Calculated properties

[LDA] PbSn3O4 [Amm2], two-dimensional crystal, 1 layer (remark: doubtful): conduction band minimum below the vacuum level = 2.45 eV
[PBEsol+D3(BJ)] SiO2 (silica), (110)-oriented film, about 12 Å thick: conduction band minimum below the vacuum level = 3.84 eV
[revPBE+D3(BJ)] (110) ordered Sn0.5Si0.5O2 surface [I4_1/amd], 7.0 Å film: conduction band minimum below the vacuum level = 6.25 eV
[PBEsol] (010) SnGe2Te3 surface [Cm], 8.5 Å film: conduction band minimum below the vacuum level = 4.05 eV